Calculated properties

r2SCAN predicts that the (001) surface of TiIr3O8 (#71) has a WF of 5.99 eV. r2SCAN gives Th2NbN3 (#71) a total magnetic moment per atom of 0.00 μB per atom. HSE06 gives post-titanite CaGe2O5 a calculated smallest direct band-gap energy E_g,dir of 4.89 eV, a calculated density of 5.07 g cm⁻³ and a formation energy ΔE_cp relative to the most competing phases of 5 meV/atom. Experiment gives CaGe2O5 (phase not stated) a density of 4.86 g/cm³. r2SCAN predicts that BaTb2PdO5 (Pnma) (temperature: 300) has a lattice contribution to the thermal conductivity at 300 K (directional average, single isotope per element, r2SCAN + BTE) of 1.74 W/m·K, a relative weight of four-phonon processes in the scattering of heat-conducting phonons at 300 K (r2SCAN Boltzmann transport) of 17.0 % and a Λ at κ_cum/κ_L = 0.5 (r2SCAN phonon BTE, 300 K) of 8.6 nm. r2SCANh predicts that Li2Ti5Mo3O20 (#30) has a calculated smallest direct band-gap energy E_g,dir of 2.40 eV, a calculated energy gap including spin-orbit interaction of 2.40 eV, a calculated density of 4.56 g cm⁻³ and a formation energy ΔE_cp relative to the most competing phases of 31 meV/atom. r2SCAN with independent particles and HSE06's gap, where absorption reaches 1 per μm gives Hg2MoO4 (P2/c) (remark: by direct transitions alone, 0.52 eV above the indirect gap) a photon energy at α = 1 × 10⁴ cm⁻¹ of 3.50 eV. PBEsol predicts that ThRu2Os2As10P2 (#12) has a calculated density of 9.03 g cm⁻³ and a formation energy ΔE_cp relative to the most competing phases of 17 meV/atom. r2SCAN+U, harmonic predicts that KAgV2Te2O12 (Cc) has a lowest q = 0 optical phonon wavenumber at the r2SCAN+U level (negative for an unstable mode) of 46 cm^-1, a r2SCAN+U maximum zone-center phonon frequency without the nonanalytic correction of 1012 cm^-1, a min ω_ph(q) over cell-doubling q (r2SCAN+U, < 0 if imaginary) of 41 cm^-1, a r2SCAN+U most negative phonon frequency (0 if no imaginary modes) of 0 cm^-1, an upper limit of the r²SCAN+U phonon spectrum of 1015 cm^-1 and an average phonon frequency (r2SCAN+U) of 374 cm^-1.